First-principles data

DFT-r2SCAN run on Nb13Rh3 (Amm2, #38) finished: mean net atomic charge of Nb from Bader analysis = 0.29 e, mean net atomic charge of Rh from Bader analysis = -1.27 e
DFT-r2SCAN run on La5Sn2Bi (I4/mcm, #140) finished: Drude plasma energy ħΩ_p = 1.58 eV, rms band velocity at the Fermi level = 2.31 ×10⁵ m/s, ρλ = 49.0 ×10⁻¹⁶ Ω m², minimum plasma energy ħω_p = 1.18 eV, largest intraband plasma frequency = 1.74 eV, resistivity–mean free path product along the best axis = 41.0 ×10⁻¹⁶ Ω m²
DFT-r2SCAN run on TiV5Mo6 (Immm, #71) finished: interband ε_2 at 3 eV = 23, interband ε_2 at 5 eV = 15
DFT-r2SCAN run on MgNiRuGe (F-43m, #216), Mössbauer hyperfine parameters of 99Ru finished: isomer shift (IS) at the Ru site relative to Ru metal = -0.56 mm/s, eQV_zz(Ru) = 0.00 mm/s
r2SCAN+U run on RbNaNpCl6 (P-31c, #163) finished: mean net atomic charge of Rb from Bader analysis = 0.90 e, mean net atomic charge of Na from Bader analysis = 0.89 e, mean net atomic charge of Np from Bader analysis = 2.37 e, mean net atomic charge of Cl from Bader analysis = -0.69 e
DFT-r2SCAN run on MgRh4CuGa2 (P4/mmm) finished: lightness (L*) = 77, CIE 1976 a* coordinate = 0.00, b* = 0.00, colour coordinate C* (CIELAB) = 0.00
DFT-HSE06 run on C8H18Cl6N10P6 (P-1) finished: calculated VBM–CBM gap = 5.03 eV
r2SCAN+rVV10 run on C6H12BNO6 (C2221) finished: n-type DOS effective mass = 8.0 m0, electron effective density of states (Nc) at room temperature = 5.7e+20 per cm³, energy of the next conduction band above the lowest one = 0.00 eV, hole eff. mass = 9.1 m0, m_h* (DOS) = 6.5 m0, N_v at room temperature = 4.2e+20 per cm³
DFT-r2SCAN run on BaLaCu2Ge2 (P-3m1, #164) finished: lightness (L*) = 67, CIE 1976 a* coordinate = 18, b* = 7, colour coordinate C* (CIELAB) = 19
DFT-r2SCAN run on CaMgRh (Pnma) (remark: metallic, and in good metals electrons carry most of the heat) finished: B/G ratio = 2.07, speed of sound (longitudinal) = 4.83 km/s, shear wave velocity = 2.62 km/s, mean sound velocity v_m = 2.92 km/s, Debye characteristic temperature = 315 K, κ_min = 0.74 W/m-K
DFT-r2SCAN run on Li4RaB2N4 (C2/c, #15) finished: n-type DOS effective mass = 0.53 m0, electron effective density of states (Nc) at room temperature = 9.6e+18 per cm³, energy of the next conduction band above the lowest one = 0.73 eV, hole eff. mass = 1.5 m0, m_h* (DOS) = 1.9 m0, N_v at room temperature = 6.7e+19 per cm³
DFT-r2SCAN run on LaCu3Ga2 (P6_3/mmc, #194) finished: magnitude of C_Q(Ga) = 0.918 MHz, maximum gallium nuclear quadrupole resonance (NQR) frequency = 0.459 MHz
DFT-r2SCAN run on CuHgSeCl (Pbam, #55) finished: V_zz at the Cl nucleus = 7.55 ×10²¹ V/m², η of the EFG at Cl = 0.19, magnitude of C_Q(Cl) = 14.9 MHz, maximum chlorine nuclear quadrupole resonance (NQR) frequency = 7.50 MHz
r2SCAN+rVV10 run on C30H34Co2N4O8 (P-1, #2) finished: per-atom electron population of the occupied N(2p) states = 3.4, band center ε_2p − E_VBM of occupied N states = -5.41 eV, per-atom electron population of the occupied H(1s) states = 0.7, band center ε_1s − E_VBM of occupied H states = -6.06 eV, per-atom electron population of the occupied Co(3d) states = 7.2, band center ε_3d − E_VBM of occupied Co states = -2.06 eV
DFT-r2SCAN run on Li2Zn(CO3)2 (R-3, #148) finished: n-type DOS effective mass = 0.82 m0, electron effective density of states (Nc) at room temperature = 1.8e+19 per cm³, energy of the next conduction band above the lowest one = 1.55 eV, hole eff. mass = 3.0 m0, m_h* (DOS) = 11 m0, N_v at room temperature = 9.4e+20 per cm³
DFT-r2SCAN run on Sc2RuAg3 (P4/mmm, #123) finished: hyperbolic window width = 0.00 eV, mean interband ε″ (800–2500 nm) = 38
r2SCAN+rVV10 run on RbAuThSe3 (Cmcm, #63) finished: E(VB) − E(VB−1) = 0.25 eV
DFT-r2SCAN run on Sr4RhTi3O12 (C2/m) finished: per-atom electron population of the occupied Rh(4d) states = 6.9, centre of gravity of the occupied Rh 4d states with respect to the Fermi energy = -3.61 eV, per-atom electron population of the occupied Ti(3d) states = 2.0, centre of gravity of the occupied Ti 3d states with respect to the Fermi energy = -3.96 eV, per-atom electron population of the occupied O(2p) states = 5.0, centre of gravity of the occupied O 2p states with respect to the Fermi energy = -3.03 eV
DFT-r2SCAN run on Ag5InSn (P4/mmm, #123) finished: V_zz at the In nucleus = -3.17 ×10²¹ V/m², η of the EFG at In = 0.00, magnitude of C_Q(In) = 59.2 MHz, maximum indium nuclear quadrupole resonance (NQR) frequency = 9.86 MHz, V_zz at the Sn nucleus = 3.81 ×10²¹ V/m², η of the EFG at Sn = 0.00
r2SCAN+U+rVV10 run on SrAg2MnCl6 (R-3) finished: manganese site moment = 4.51 μ_B
r2SCAN+rVV10 run on KLi(NH2)2 (Pnma) finished: V_zz at the K nucleus = -0.87 ×10²¹ V/m², η of the EFG at K = 0.77, magnitude of C_Q(K) = 1.27 MHz, maximum potassium nuclear quadrupole resonance (NQR) frequency = 0.694 MHz, V_zz at the Li nucleus = -0.049 ×10²¹ V/m², η of the EFG at Li = 0.12
DFT-r2SCAN run on Ti2CrCoRh2Al2 (P-4m2) finished: reflectivity (450 nm) = 51 %, reflectivity (550 nm) = 52 %, reflectivity (633 nm) = 51 %, reflectivity (650 nm) = 51 %
r2SCAN+rVV10 run on AuSe6Br2 (P-1, #2) finished: conduction-band effective mass = 2.70 m0
r2SCAN+U run on Li2PbPuBr8 (P-1, #2) finished: per-atom electron population of the occupied Br(4p) states = 5.4, band center ε_4p − E_VBM of occupied Br states = -1.52 eV